[DFT-r2SCAN] MgGeF6 (R-3): magnetic moment = 0.00 μB per atom